Nd8PoO3(AsO4)7F (P1)
functional: HSE06
remark: 4f levels left out
calculated band gap: 5.29 eV

MoRe₂As₇ (I4/mmm, tetragonal), no spin
functional: r2SCAN+rVV10
calculated band gap: 1.01 eV

Rh₄Pd₂Be₅ (I4/mmm, tetragonal)
functional: r2SCAN
calculated band gap: 0.00 eV

Mg8Hg3Al2Se12S2 (P-4m2)
functional: r2SCAN+rVV10
calculated band gap: 1.04 eV

C₃H₃N₃S₃ (P1̄, triclinic)
functional: HSE06
calculated band gap: 3.00 eV

Ti₆Ga₂O (Fm3̄m, cubic)
functional: HSE06
calculated band gap: 0.31 eV

RhTe2 (Pa-3)
functional: HSE06
calculated band gap: 0.00 eV
observed: band gap = 0 eV (pyrite type, a metal, no gap)

Sc2S3-type lutetium(III) selenide
functional: HSE06
calculated band gap: 2.07 eV